When the gas-phase dissociation Te(OMe) → Te + OCH3 is calculated with CCSD(T)//ωB97X-D3(BJ) (remark: not checked against measurements), the dissociation energy at 0 K is 2.14 eV.
We ran DFT-LDA on wurtzite ZnO doped with 16.7% Be on the cation sites (relaxed lattice parameters and positions (zero stress), one Zn₄₀Be₈O₄₈ SQS, no configurational averaging) (remark: not checked against measurements) and found that its electromechanical coupling coefficient k_t² is 6.2 %.
When 3-layer MoSe₂ with AbA BaB AbA stacking (stacking written from the bottom layer up, anion sites capitalized) is calculated with rev-vdW-DF2 (remark: not checked against measurements), the vertical distance between the adjacent surface atomic planes of layers 1 and 2, counted from the bottom is 3.165 Å and the vertical distance between the adjacent surface atomic planes of layers 2 and 3, counted from the bottom is 3.165 Å.
We ran scalar-relativistic Hartree-Fock on the S–Rh pair (neutral atoms, isolated) (lowest state found, E(AB) − E(A) − E(B)) (remark: not checked against measurements) and found that its potential energy of interaction with the atoms 0.6 Å apart is 756.5 eV, its potential energy of interaction with the atoms 0.7 Å apart is 460.3 eV, its potential energy of interaction with the atoms 0.8 Å apart is 285.3 eV, its potential energy of interaction with the atoms 0.9 Å apart is 171.7 eV, its potential energy of interaction with the atoms 1 Å apart is 103.3 eV and its potential energy of interaction with the atoms 1.1 Å apart is 62.98 eV.
When Pd₅AgP (P4/mmm, No. 123) (r²SCAN geometry) is calculated with LAK, the vF (Fermi-surface average) is 6.79 ×10⁵ m/s.
We ran rev-vdW-DF2 on the reaction Al(Me-amd)Cl2* → AlCl2* + Me-amd* on Al-terminated θ-CuAl2(001) (Me-amd: N,N'-dimethylacetamidinate) (remark: this method puts whole depositions too far uphill) and found that its surface reaction energy ΔE, each adsorbate in its own cell is 0.20 eV.
We ran r2SCAN+rVV10 on the reaction Ru(tmm)(CO)3 → C7H5O3Ru* + H* (by C-H scission; Ru(tmm)(CO)3 = tricarbonyl(trimethylenemethane)ruthenium) at a full inhibitor layer of butanal (bound by butanal → C4H7O* + ½ H2; 4.0 per nm²) on bare W(110) surface (lateral cell area: 1.48 nm²) (remark: an unconfirmed saddle; the inhibitors move aside, over an unknown barrier) and found that its TS bond length of the reacting C–H pair is 1.62 Å, its TS bond length of the reacting H–W pair is 1.77 Å and its TS bond length of the reacting C–W pair is 2.19 Å.
When the aqueous oxidation of the Si-Si bond of Si(SiH3)(PH2)(OH)-SiH3 (a cluster model of silicon with phosphorus) by HO2⁻ (3 further explicit waters, etchant at 1 mol/L, multistep oxidation) is calculated with r2SCAN-D4/SMD//B3LYP-D4 (remark: this method missed its lab check), the ΔG‡(25 °C, largest rise from reactants or any earlier minimum) is 39.4 kJ mol⁻¹ and the log10(k_Eyring/s⁻¹) per bond at 25 °C with 1 mol/L etchant is 5.9.
When the recoil ejection of N from the surface of rearranged form of bare β-Si3N4(0001) (topmost N, bonded to 2 Si atoms of the slab, initial velocity along the outward normal, 1.50 nm² supercell, T = 0 K) is calculated with r2SCAN molecular dynamics (remark: not checked against measurements; from the kinematics of one elastic head-on hit from behind, so not a sputtering threshold), the lowest helium ion kinetic energy that can impart the threshold recoil is 12.4 eV, the lowest neon ion kinetic energy that can impart the threshold recoil is 8.88 eV, the lowest argon ion kinetic energy that can impart the threshold recoil is 11.2 eV, the lowest krypton ion kinetic energy that can impart the threshold recoil is 17.5 eV, the lowest xenon ion kinetic energy that can impart the threshold recoil is 24.7 eV and the minimum electron kinetic energy needed to reach the recoil threshold is 52.2 keV.
When MnP-type PdSi (Pnma) ((110) top surface, current in that plane and perpendicular to [001], single crystal with fully diffuse surfaces) is calculated with r2SCAN + a Boltzmann size-effect model (remark: not checked against measurements; its bulk resistivity comes from a calculation that missed its lab check), the resistivity at 295 K for a film thickness of 5 nm is 26.3 μΩ cm, the resistivity at 295 K for a film thickness of 10 nm is 19.7 μΩ cm and the resistivity at 295 K for a film thickness of 20 nm is 16.3 μΩ cm.
When the reaction Ir(C2H4)(acac)* → Ir(C2H4)* + acac* on Ir(111) (acac: acetylacetonate) is calculated with harmonic transition-state theory on r2SCAN+rVV10//rev-vdW-DF2 (remark: the same calculation in rev-vdW-DF2 missed its lab check on barriers; no saddle, and the path may rise further), the log10 of the rate constant of the forward reaction in s⁻¹ at 200 °C is 7.5, the log10 of the rate constant of the forward reaction in s⁻¹ at 300 °C is 8.7, the log10 of the rate constant of the forward reaction in s⁻¹ at 400 °C is 9.5 and the log10 of the reverse rate constant in s⁻¹ at 300 °C, per site at unit coverages is 8.6.
We ran DFT (r2SCAN) on cleavage on the (11-20) plane of lithium niobate (R3c, No. 161) (LiNbO3-type structure, a corrugated cut whose sides interlock by 0.73 Å, with O outermost on both sides) (remark: this cut was chosen for its relaxed work, and a flat one may break fewer bonds) and found that its traction at a rigid opening displacement of 0.15 Å is 13.1 GPa, its traction at a rigid opening displacement of 0.3 Å is 21.4 GPa, its traction at a rigid opening displacement of 0.45 Å is 25.4 GPa, its traction at a rigid opening displacement of 0.6 Å is 26.8 GPa, its traction at a rigid opening displacement of 0.8 Å is 25.5 GPa and its traction at a rigid opening displacement of 1.05 Å is 21.9 GPa.
We ran r2SCAN+rVV10 on the reaction Si-O + H2O → Si-OH + H-O of one molecule with one Si-O bond in BSG oxide with a 4:15 B-to-Si atomic ratio (simulation cell Si₃₀B₈O₇₂) (reactant geometry with the molecule by one typical bond, r(Si–O) = 1.63 Å, θ(Si–O–Si) = 140°, CN(attacked Si) = 4 O, CN(leaving O) = 2 Si) (remark: the glass is a bond-switching model) and found that its internuclear distance r between the attacked silicon and the leaving oxygen is 1.63 Å, its Si(attacked)–O(molecule) distance is 5.14 Å, its interatomic distance between the reacting molecule's O and the migrating H is 0.97 Å and its d(O_leaving–H_transferred) is 4.84 Å.
When CaPdCd₂ (Pnma, No. 62) (relaxed using the r2SCAN functional, c the shortest axis and b the longest) is calculated with r2SCAN + spin-orbit coupling, the vF (Fermi-surface average) is 5.74 ×10⁵ m/s.
We ran DFT (r2SCAN) on interstitial F in Al (Fm-3m) and found that its defect relaxation volume (216-site supercell) is 13.9 Å^3 and its distance from the point-defect atom to the closest aluminum atom is 2.00 Å.
We ran hybrid DFT (HSE06) on interstitial P in zinc-blende GaP (F-43m) (in its lowest form at each charge) (remark: not checked against measurements) and found that its lowest principal value of the force dipole tensor at defect charge q = 0 (positive when it dilates the crystal) is 5.5 eV, its median of the three elastic dipole tensor eigenvalues for the defect with charge 0 (positive when the crystal tends to expand) is 9.0 eV and its elastic dipole tensor, max. principal value (q = 0, > 0 for expansion) is 21.3 eV.